Calculated properties

formula	space group	method	remark	result
Ni2Zr3Sc	No. 65	r2SCAN	the magnetic order is undecided	maximum on-site magnetic moment 0.07 Bohr magnetons; volume magnetization μ_0M 0.03 T; modulus of the electron spin polarization P(E_F) 5 %; energy by which FM order is favored over the best competing order 2 meV per magnetic atom
ULiF6	No. 148	r²SCAN+U	the magnetic order is undecided	maximum on-site magnetic moment 0.88 Bohr magnetons; volume magnetization μ_0M 0.10 T; energy by which FM order is favored over the best competing order 0.0 meV per magnetic atom